{"formula": "Ca2Cu3Ge", "sg": "P6_3/mmc, #194", "case": "neutral vacancy on the Cu sublattice, 36-atom cell, from the pure elements", "xc": "HSE06 hybrid DFT", "remark": "doubtful: it includes the strain energy of another functional's geometry", "defect formation enthalpy ΔHf [eV]": 0.8}
{"formula": "BSF", "sg": "Amm2", "case": "neutral S interstitial, 24-atom cell, from the pure elements", "xc": "DFT (PBEsol)", "remark": "doubtful: it includes the strain energy of another functional's geometry", "defect formation enthalpy ΔHf [eV]": 0.8}
{"formula": "Ga7AlP7As", "sg": "Cm, #8", "case": "neutral vacancy on the P sublattice (site 5 of 7), 32-atom cell, from the pure elements", "xc": "r2SCAN meta-GGA", "defect formation enthalpy ΔHf [eV]": 3.6}
{"formula": "Ga8P3As3Sb2", "sg": "Amm2", "case": "neutral Ga vacancy (next to 4 As), 32-atom cell, from the pure elements", "xc": "PET-OMAD-S+D3(BJ) (machine-learned potential)", "defect formation enthalpy ΔHf [eV]": 2.7}
{"formula": "Al7P2As5", "sg": "Cm, #8", "case": "neutral vacancy on the Al sublattice (site 5 of 7), 42-atom cell, from the pure elements", "xc": "DFT (PBEsol)", "defect formation enthalpy ΔHf [eV]": 4.5}
{"formula": "H4CoO2Br2", "sg": "C2/m, #12", "case": "neutral Cu at an interstitial site, 27-atom cell, from the pure elements", "xc": "HSE06 hybrid DFT", "remark": "doubtful: it includes the strain energy of another functional's geometry", "defect formation enthalpy ΔHf [eV]": 2.1}
{"formula": "HfZrCS", "sg": "P-6m2", "case": "neutral C interstitial, 32-atom cell, from the pure elements", "xc": "r²SCAN+SOC", "defect formation enthalpy ΔHf [eV]": 3.0}
{"formula": "PbGe2Br6", "sg": "R-3m, #166", "case": "neutral vacancy on the Br sublattice (site 1 of 3), 36-atom cell, from the pure elements", "xc": "HSE06 hybrid DFT", "remark": "doubtful: it includes the strain energy of another functional's geometry", "defect formation enthalpy ΔHf [eV]": 2.4}
{"formula": "TaWS3Se", "sg": "Pm", "case": "neutral H interstitial, 24-atom cell, from the pure elements", "xc": "MACE-MPA-0 (machine-learned potential)", "remark": "doubtful: it includes the strain energy of another functional's geometry", "defect formation enthalpy ΔHf [eV]": 0.1}
{"formula": "ScAsTe", "sg": "P4/nmm, #129", "case": "neutral vacancy on the Te sublattice, 24-atom cell, from the pure elements", "xc": "r2SCAN meta-GGA", "defect formation enthalpy ΔHf [eV]": 1.4}
{"formula": "Ca2Rh3P", "sg": "R-3m, #166", "case": "neutral Ca on the Rh site, 24-atom cell, from the pure elements", "xc": "vdW-DF-C09", "remark": "doubtful: it includes the strain energy of another functional's geometry", "defect formation enthalpy ΔHf [eV]": 1.7}
{"formula": "PdCu4Sb", "sg": "F-43m, #216", "case": "neutral N at an interstitial site, 24-atom cell, from the pure elements", "xc": "DFT (PBEsol)", "defect formation enthalpy ΔHf [eV]": 1.8}